{"formula": "Sr2NiCuAs2", "sg": "P-6m2", "xc": "r²SCAN", "remark": "doubtful", "average DOS within approximately ±0.4 eV of the Fermi level [states/eV per atom]": 0.372}
{"formula": "Sc3Hf2ZrN6", "sg": "C2/m", "case": "neutral Sc-on-Hf antisite, 36-atom cell", "xc": "GGA-PBEsol", "average DOS within approximately ±0.4 eV of the Fermi level [states/eV per atom]": 0.214}
{"formula": "Hf3Co4Si4", "sg": "Immm", "xc": "OFR2", "average DOS within approximately ±0.4 eV of the Fermi level [states/eV per atom]": 0.642}
{"formula": "TaCr3S8", "sg": "R-3m", "case": "neutral Cr interstitial, 24-atom simulation cell", "xc": "BEEF-vdW", "average DOS within approximately ±0.4 eV of the Fermi level [states/eV per atom]": 0.353, "spin polarisation near the Fermi level [%]": 73.53, "total spin magnetic moment of the cell [μB]": 19.83, "largest atomic spin magnetic moment [μB]": 2.917}
{"formula": "Hf3TaSe8", "sg": "P-3m1", "case": "neutral Ta-on-Hf antisite (site 2 of 2), 36-atom simulation cell", "xc": "LDA", "average DOS within approximately ±0.4 eV of the Fermi level [states/eV per atom]": 0.339}
{"formula": "delta′-NbN", "sg": "P63/mmc", "case": "La on the Nb site, on 1 of 18 sublattice sites", "xc": "LDA", "average DOS within approximately ±0.4 eV of the Fermi level [states/eV per atom]": 0.276}
{"formula": "Ta8Nb", "sg": "I4/mmm", "case": "neutral O interstitial, 27-atom cell", "xc": "mBEEF", "average DOS within approximately ±0.4 eV of the Fermi level [states/eV per atom]": 1.121}
{"formula": "Co3NiSi8", "sg": "P4/mmm", "case": "Fe on the Co site (site 1 of 2), on 1 of 12 sublattice sites", "xc": "r²SCAN+rVV10", "average DOS within approximately ±0.4 eV of the Fermi level [states/eV per atom]": 0.291}
{"formula": "Zr2SnTiTe8", "sg": "C2/m", "xc": "LDA", "average DOS within approximately ±0.4 eV of the Fermi level [states/eV per atom]": 0.476}
{"formula": "rocksalt ErS", "xc": "BEEF-vdW", "remark": "not the ground state", "average DOS within approximately ±0.4 eV of the Fermi level [states/eV per atom]": 2.410, "spin polarisation near the Fermi level [%]": -92.18, "largest atomic spin magnetic moment [μB]": 2.229}
{"formula": "Zr5InPb3", "sg": "P63/mcm", "case": "Sc on the Zr site (7-fold site), on 1 of 20 sublattice sites", "xc": "GGA-PBEsol", "average DOS within approximately ±0.4 eV of the Fermi level [states/eV per atom]": 0.710}
{"formula": "Nb4AlC3", "sg": "P63/mmc", "case": "Mo on the Nb site (3-fold site), Mo doping level: 4.17%", "xc": "SOGGA", "average DOS within approximately ±0.4 eV of the Fermi level [states/eV per atom]": 0.326}
{"formula": "tetragonal rutile VO2", "case": "Fe on the vanadium site, on 1 of 8 sublattice sites", "xc": "GGA-PBEsol", "remark": "doubtful", "average DOS within approximately ±0.4 eV of the Fermi level [states/eV per atom]": 0.522, "spin polarisation near the Fermi level [%]": 55.71, "total spin magnetic moment of the cell [μB]": 3.973, "largest atomic spin magnetic moment [μB]": 0.693}
{"formula": "ordered Zr0.2Ti0.8Fe", "sg": "P4/mmm", "case": "neutral Ti-on-Zr antisite, 40-atom simulation cell", "xc": "r²SCAN", "remark": "doubtful", "average DOS within approximately ±0.4 eV of the Fermi level [states/eV per atom]": 0.366}
{"formula": "PdP3", "sg": "Im-3", "case": "S on the P site, on 1 of 24 sublattice sites", "xc": "r²SCAN", "average DOS within approximately ±0.4 eV of the Fermi level [states/eV per atom]": 0.361}
{"formula": "Ba2CaYTe4", "sg": "P2/m", "xc": "AM05", "average DOS within approximately ±0.4 eV of the Fermi level [states/eV per atom]": 0.316}
{"formula": "MgAgZn", "sg": "P-6m2", "case": "Cd on the Zn site, on 1 of 12 sublattice sites", "xc": "r²SCAN", "average DOS within approximately ±0.4 eV of the Fermi level [states/eV per atom]": 0.254}
{"formula": "Mg4Pd3", "sg": "R-3", "case": "neutral Mg vacancy (next to 2 Mg and 6 Pd), 28-atom simulation cell", "xc": "v2-sregTM", "average DOS within approximately ±0.4 eV of the Fermi level [states/eV per atom]": 0.402}
{"formula": "Ba2ZnSi3", "sg": "Fmmm", "case": "Cu on the Zn site, on 1 of 4 sublattice sites", "xc": "GGA-PBEsol", "average DOS within approximately ±0.4 eV of the Fermi level [states/eV per atom]": 0.425}
{"formula": "VMo2NbSe8", "sg": "P-6m2", "case": "neutral Mo vacancy, 36-atom simulation cell", "xc": "HSE06", "average DOS within approximately ±0.4 eV of the Fermi level [states/eV per atom]": 0.175, "spin polarisation near the Fermi level [%]": 3.18, "total spin magnetic moment of the cell [μB]": 10.01, "largest atomic spin magnetic moment [μB]": 1.418}
{"formula": "W3Mo5", "sg": "P4mm", "xc": "r²SCAN+SOC", "average DOS within approximately ±0.4 eV of the Fermi level [states/eV per atom]": 0.535}
{"formula": "1T-TaS2", "case": "Ga on the Ta site, on 1 of 9 sublattice sites", "xc": "optB88-vdW", "average DOS within approximately ±0.4 eV of the Fermi level [states/eV per atom]": 0.421}
{"formula": "CaLaPd5As2", "sg": "P4/mmm", "case": "neutral As-on-Pd antisite (12-fold site), 36-atom simulation cell", "xc": "HSE06", "average DOS within approximately ±0.4 eV of the Fermi level [states/eV per atom]": 0.284}
{"formula": "D0c Pt3Al", "case": "Fe on the Al site, on 1 of 8 sublattice sites", "xc": "HSE06", "average DOS within approximately ±0.4 eV of the Fermi level [states/eV per atom]": 0.409, "spin polarisation near the Fermi level [%]": -0.42, "largest atomic spin magnetic moment [μB]": 3.894}
{"formula": "NbW3Se7Te", "sg": "P3m1", "case": "Ta substituting for W (site 1 of 3), 1 in 9", "xc": "rVV10", "average DOS within approximately ±0.4 eV of the Fermi level [states/eV per atom]": 0.392}
{"formula": "Y10In3Te3", "sg": "P-62m", "case": "neutral In-on-Y antisite (next to 2 In, 3 Te and 10 Y), 32-atom simulation cell", "xc": "GGA-PBEsol", "average DOS within approximately ±0.4 eV of the Fermi level [states/eV per atom]": 0.765}
{"formula": "Hf3Ge2", "sg": "P4/mbm", "xc": "optB88-vdW", "average DOS within approximately ±0.4 eV of the Fermi level [states/eV per atom]": 0.676}
{"formula": "NiAu4Cu3", "sg": "Pmmm", "xc": "r²SCAN", "average DOS within approximately ±0.4 eV of the Fermi level [states/eV per atom]": 0.451}
{"formula": "Fe8Al", "sg": "I4/mmm", "xc": "BLYP", "average DOS within approximately ±0.4 eV of the Fermi level [states/eV per atom]": 1.068, "spin polarisation near the Fermi level [%]": -1.90, "largest atomic spin magnetic moment [μB]": 2.203}
{"formula": "Zr2TiC2", "sg": "C2/m", "case": "neutral Zr vacancy (5-fold site), 30-atom simulation cell", "xc": "TASK", "average DOS within approximately ±0.4 eV of the Fermi level [states/eV per atom]": 0.468}
{"formula": "Hf3Ru4Al", "sg": "R-3m", "case": "Zr substituting for Hf (14-fold site), 1 in 12", "xc": "GGA-PBEsol", "average DOS within approximately ±0.4 eV of the Fermi level [states/eV per atom]": 0.408}
{"formula": "Zn2InMg", "sg": "P-1", "xc": "r²SCAN", "average DOS within approximately ±0.4 eV of the Fermi level [states/eV per atom]": 0.306}